{"formula": "InCoMg", "sg": "Pmmm, No. 47", "xc": "DFT (r2SCAN)", "theoretical energy gap [eV]": 0.00}
{"formula": "ScCeI4", "sg": "P2/m, No. 10", "xc": "hybrid DFT (HSE06)", "theoretical energy gap [eV]": 0.00}
{"formula": "Ag2IrY8", "sg": "C2/m, No. 12", "xc": "DFT (r2SCAN)", "theoretical energy gap [eV]": 0.00}
{"formula": "Y4Fe4In", "sg": "C2/m", "xc": "DFT (r2SCAN)", "theoretical energy gap [eV]": 0.00}
{"formula": "Pa6CBr15", "sg": "Im-3m, No. 229", "xc": "r2SCAN+rVV10", "theoretical energy gap [eV]": 0.44}
{"formula": "Eu2BiS4", "sg": "Pnma", "xc": "hybrid DFT (HSE06)", "theoretical energy gap [eV]": 0.00}
{"formula": "Ti4MnIr3", "sg": "I4/mmm", "xc": "DFT (r2SCAN)", "theoretical energy gap [eV]": 0.00}
{"formula": "PdBaP", "sg": "P213, No. 198", "xc": "DFT (r2SCAN)", "theoretical energy gap [eV]": 0.00}